Computed values

| formula | case | theory | remark | isotropic hyperfine coupling constant of ⁶⁷Zn [MHz] | Zn-67 anisotropic HFCC A_dip (A∥ = A_iso + 2A_dip) [MHz] |
|---|---|---|---|---|---|
| B4 zinc oxide | Ag_Zn center, charge +1, spin 1, about Cs symmetry, nucleus: Zn with 4 O at 1.95 to 1.99 Å, 3.17 Å from the atom with the most spin, mean of 2 alike | DD-PBE0 on HSE06 geometries | the isotropic part lacks core polarization | -4.23 | -0.60 |